Sr2Ca2P2O in I4/mmm, holes by HSE06 + SOC -> thermopower at 900 K for a doping level of 1e+18 cm⁻³ 710 uV/K, thermopower at 900 K for a doping level of 1e+19 cm⁻³ 512 uV/K, thermopower at 900 K for a doping level of 1e+20 cm⁻³ 316 uV/K, thermopower at 900 K for a doping level of 1e+21 cm⁻³ 133 uV/K
La2Ag2O2SeS in P4mm, no. 99, holes by HSE06 + SOC -> thermopower at 900 K for a doping level of 1e+18 cm⁻³ 677 uV/K, thermopower at 900 K for a doping level of 1e+19 cm⁻³ 479 uV/K, thermopower at 900 K for a doping level of 1e+20 cm⁻³ 288 uV/K, thermopower at 900 K for a doping level of 1e+21 cm⁻³ 127 uV/K